DFT results

| Compound | Space group | System | Theory | Remark | Enthalpy of formation [eV/atom] | measured |
|---|---|---|---|---|---|---|
| Sn2Si4C5Ge | Cm | - | rev-vdW-DF2 | - | 0.36 | - |
| CaF2 | P42/mnm | - | PET-MAD-S 1.6+D3(BJ) (machine-learned potential) | - | -4.21 | CaF2 (fluorite, Fm-3m): formation enthalpy = -1219.6 kJ/mol, or -4.2134 eV/atom (298 K) |
| Fe₃Co₅ intermetallic | Pmm2 | - | MACE-MPA-0 (machine-learned potential) | - | 0.00 | - |
| Zr₈C₃N₅ | C2/m | ordered C2/m structure with 46% unlike-atom pairs | WC | doubtful: it includes the strain energy of another functional's geometry | -1.78 | - |
| Sn2Ge2Se3Te | Pm | - | rev-vdW-DF2 | - | -0.28 | - |
| Co₃NiSi₈ (cobalt nickel silicide) | Pmmm | - | PET-OMat-S (machine-learned potential) | - | -0.44 | - |
| ZnIn₂GeO₆ | R-3 | - | SevenNet-l3i5 (machine-learned potential) | - | -1.48 | - |
| B1 TiC | - | - | DFT-PBEsol | - | -0.91 | formation enthalpy = -0.954 eV/atom (298.15 K, oxygen bomb calorimetry) |